Computed values

With r2SCAN, we obtain for a Zn atom (bonded to 3 O and 1 H; to 4 O without the defect; 1.57 Å from the defect) at an O vacancy holding one H (charge -1; as H on metal; the missing O was bonded to 2 Ga and 1 Zn; nearest metals Zn at 1.6 Å, Ga at 1.8 Å, Ga at 1.9 Å, Zn at 3.2 Å and In at 3.3 Å) in InGaZnO4 with an amorphous structure (remark: such values missed their lab check; a learned potential made the glass; it may ionize in a larger cell; metals trap two of the electrons, and in HSE06 such forms are almost never as stable as charge +1) a ⁶⁷Zn quadrupolar coupling constant C_Q of 18.0 MHz and a quadrupolar asymmetry of 0.51.